With DFT (PBEsol), we obtain for Al2HfSi (I-4m2) a ΔH_f of -0.42 eV/atom.
With HSE06 hybrid DFT, we obtain for InSc3O (Pmmm) (remark: doubtful: it includes the strain energy of another functional's geometry) a ΔH_f of -1.48 eV/atom.
Calculations on Ag3IrSc4 (P4/mmm) with DFT-LDA yield a ΔH_f of -0.50 eV/atom.
With DFT (PBEsol), we obtain for molybdenum trichloride (R-3c) (remark: not the ground state) a ΔH_f of -0.80 eV/atom. Experiment gives MoCl3 (phase not stated) a formation enthalpy of -393.1 kJ/mol (298 K).
With r2SCAN meta-GGA, we obtain for PbSi4C5 (I-4m2) a ΔH_f of 0.11 eV/atom.
With DFT-LDA, we obtain for CdMgSTe (R3m) a ΔH_f of -0.83 eV/atom.
Calculations on Cu2SnGaP4 (I-4) with r2SCAN meta-GGA yield a ΔH_f of -0.07 eV/atom.
Calculations on Cu2Zr2Si2AsP (P4mm) with HSE06 hybrid DFT yield a ΔH_f of -0.78 eV/atom.
Calculations on Ba2NF (R-3m) with rev-vdW-DF2 (remark: doubtful: it includes the strain energy of another functional's geometry) yield a ΔH_f of -1.87 eV/atom.
With r²SCAN+D3(BJ)-ATM, we obtain for Li3Fr2I4Br (C2/m) a ΔH_f of -1.77 eV/atom.
Calculations on Mo4W2TaNb (P4/mmm) with HSE06 hybrid DFT (remark: doubtful: it includes the strain energy of another functional's geometry) yield a ΔH_f of -0.13 eV/atom.
Calculations on LaKCs2Cl6 (Fm-3m) with DFT (PBEsol) yield a ΔH_f of -2.21 eV/atom.
With DFT-LDA, we obtain for Al3AsSb2 (P63mc) (remark: doubtful: it includes the strain energy of another functional's geometry) a ΔH_f of -0.20 eV/atom.
With r2SCAN meta-GGA, we obtain for FeC2N2SeS (Cm) (remark: not the ground state; doubtful: it includes the strain energy of another functional's geometry) a ΔH_f of 0.14 eV/atom.
Calculations on AuZnBa4 (P4/mmm) with HSE06 hybrid DFT yield a ΔH_f of -0.21 eV/atom.
Calculations on SbNbO4 (I41/a) with r2SCAN meta-GGA yield a ΔH_f of -2.14 eV/atom.
Calculations on SnCoMg2 (P63/mmc) with BLYP (remark: doubtful: it includes the strain energy of another functional's geometry) yield a ΔH_f of -0.08 eV/atom.
With r2SCAN meta-GGA, we obtain for Co2LiNaO4 (R-3m) (1:1 superlattice) a ΔH_f of -1.67 eV/atom.
With PET-OMAD-S (machine-learned potential), we obtain for InSc2Li (Cmcm) a ΔH_f of -0.26 eV/atom.
With DFT (PBEsol), we obtain for SrMoF6 (R-3) a ΔH_f of -3.00 eV/atom.
With DFT-LDA, we obtain for Ga2Al3As4P (R3m) (remark: doubtful: it includes the strain energy of another functional's geometry) a ΔH_f of -0.43 eV/atom.
Calculations on Sn3S3Se2Te (P3m1) with rVV10 yield a ΔH_f of -0.33 eV/atom.
Calculations on Rh3K3TeSe5 (Cm) with rev-vdW-DF2 (remark: doubtful: it includes the strain energy of another functional's geometry) yield a ΔH_f of -0.64 eV/atom.
Calculations on ReNbSe2Te2 (P3m1) with rVV10 yield a ΔH_f of -0.23 eV/atom.